Computed values

We ran vdW-DF on MnPtZn₂ [I4/mmm, No. 139] (at a pressure of 3 GPa) and found that its electronic density of states near the Fermi level (within about 0.2 eV) is 0.329 states/eV per atom, its average Fermi velocity is 6.293 10⁵ m/s, its spin polarization around the Fermi energy is -25.94 % and its maximum local spin moment is 3.606 μ_B.
We ran TASK on Ta₃WSi₃ [R3m, No. 160] and found that its electronic density of states near the Fermi level (within about 0.2 eV) is 0.456 states/eV per atom.
When Eu2H3F [P-3m1] is calculated with PBEsol+U, the magnetic moment per atom is 2.3 μB per atom.
When V₄Cr [R3̄m, No. 166] (-2% uniaxial strain parallel to [0001]) is calculated with LDA, the electronic density of states near the Fermi level (within about 0.2 eV) is 1.460 states/eV per atom.
When CaPdSn₆ [P4/mmm, No. 123] is calculated with revTPSS, the electronic density of states near the Fermi level (within about 0.2 eV) is 0.513 states/eV per atom.
We ran GGA-PBEsol on LuGaAl₂O₆ [P4/mmm, No. 123] and found that its electronic density of states near the Fermi level (within about 0.2 eV) is 0.339 states/eV per atom.
We ran HSE06+D3(BJ) on Ge₃S₄Te₂ [P3m1, No. 156] and found that its calculated band-gap energy is 0.0 eV.
When NbCoSe2 [P-4m2] (+3.6% biaxial strain in the (001) plane) is calculated with rVV10, the lattice parameter a is 3.917 angstrom, the c is 5.841 angstrom, the crystal density is 5.740 g/cc, the mean distance to the closest neighbouring atom is 2.549 angstrom, the min. Se–1NN distance is 2.549 angstrom and the longest Se bond length in the first coordination shell is 2.549 angstrom.
When MnRu₂Li [R3̄m, No. 166] (at a pressure of 6 GPa) is calculated with PBEsol+DMFT, the largest persistent d-electron local moment in the paramagnet is 1.243 μ_B, the max. instantaneous d moment is 2.336 μ_B and the quasi-particle mass in units of the bare band mass is 1.988.
When Lu₃PBi₂ [P3̄m1, No. 164] (-0.75% equibiaxial strain in (0001)) is calculated with TASK, the electronic density of states near the Fermi level (within about 0.2 eV) is 0.140 states/eV per atom.
We ran PET-OMat-S (machine-learned potential) on RbNaPb₂Sb₂ [P3m1, No. 156] and found that its ΔHf is -0.2 eV atom⁻¹.
When AlGa₃O₆ [R3, No. 146] (+3% equibiaxial strain in (0001)) is calculated with CHGNet 0.3.0 (machine-learned potential), the ΔE vs. the undeformed cell is 20.15 meV per atom and the half-trace of the in-plane stress tensor (compression negative) is 10.54 GPa.